[SevenNet-l3i5 (machine-learned potential)] RuNi2Cd [Fm-3m, cubic]: ΔEf = 0.3 eV per atom
[MS2] TaW4N5 [P-6m2, hexagonal]: DOS within ~0.2 eV of EF = 0.442 states/eV per atom
[PBEsol] Pb2ZrTiO6 [P4/mmm]: wavenumber of the lowest-lying optical phonon at the Brillouin zone centre (negative if imaginary) = -213.4 cm-1
[LDA] AlB2N3 [C2/m]: theoretical band gap = 2.8 eV